{"formula": "zinc metastannate", "sg": "R3m", "xc": "r2SCAN+D3(BJ)", "formation energy [eV atom⁻¹]": -1.63}
{"formula": "Ta3W2Mo", "sg": "P2/m", "xc": "r²SCAN", "formation energy [eV atom⁻¹]": -0.06}
{"formula": "CrCu8", "sg": "I4/mmm", "xc": "r²SCAN", "formation energy [eV atom⁻¹]": 0.07}
{"formula": "Sr5Pt2Sn", "sg": "I4/mcm", "xc": "PET-OMat-S (machine-learned potential)", "formation energy [eV atom⁻¹]": -0.71}